PBE+U gives cubic Eu4PdSn [F-43m] a volume of 34 Å³ per atom.
r²SCAN+rVV10 gives hexagonal WReS4 [P-6m2] (at 4.5 gigapascals) a density of states within about 0.2 eV of the Fermi level of 0.413 states/eV per atom, a spin polarisation near the Fermi level of 31.96 % and a largest spin moment on one atom of 0.580 μB.